Calculated properties

## H-terminated diamond(111), with one H on each top C atom, ordered monolayer of the alkene C12H7F17 (C-H* + R-CH=CH2 → C-CH2CH2R*, R = 1H,1H,2H,2H-perfluorodecyl), coverage 2.61 molecules nm⁻², 1 per surface cell
optB88-vdW on rev-vdW-DF2 geometries results
remark: this kind of calculation missed its lab check; such changes were mostly too negative
Φ_coated − Φ_uncoated (step in E_vac at zero band bending): 0.30 eV

## β-Ga2O3 (C2/m), Ca on Ga's site, charge +1, spin 1, on the Ga site with 6 O at a mean 2.00 Å, about C1 symmetry, nucleus: Ga with 4 O at 1.81 to 1.88 Å, 4.99 Å from the atom with the most spin
DD-PBE0 on HSE06 geometries results
CQ(⁶⁹Ga): 34.2 MHz
N↑ − N↓ in the atom's Voronoi cell: -0.004 electrons

## gaseous ZrCl(OH)2, name: chlorodihydroxozirconium
binary-encounter-Bethe (BEB) theory on G0W0 levels//ωB97X-D3(BJ) results
remark: not checked against measurements
total electron impact ionisation cross-section at 8 eV: 0.164 Å²
total electron impact ionisation cross-section at 10 eV: 0.492 Å²
total electron impact ionisation cross-section at 12 eV: 0.886 Å²
total electron impact ionisation cross-section at 15 eV: 2.66 Å²
total electron impact ionisation cross-section at 20 eV: 5.42 Å²
total electron impact ionisation cross-section at 30 eV: 8.98 Å²

## amorphous mixed oxide of indium, gallium and zinc in the atomic proportions 2:2:1, O atom (neighbours Ga at 1.85 Å (which has 4 O), Ga at 1.99 Å (6 O), In at 2.07 Å (6 O)), quenched structure 7 without defects, reorganized into a lower-energy form, spectrum broadened by 1 eV, energy scale aligned using the measured ZnO peak
LAK with a full core hole on r2SCAN geometries results
remark: such values missed their lab check; a learned potential made the glass
O K-edge absorption threshold (taken at a cross-section of 0.25 Mb): 531.88 eV
absorption-weighted mean photon energy ⟨E⟩ at the O K edge from 528 to 548 eV: 538.63 eV
oxygen K-edge absorption peak energy (1st of 4 peaks): 534.3 eV
O K-edge NEXAFS peak energy (2nd peak out of 4): 537.9 eV
oxygen K-edge NEXAFS peak position (3rd peak out of 4): 541.8 eV
4th peak energy in O K-XANES (of 4 peaks): 545.8 eV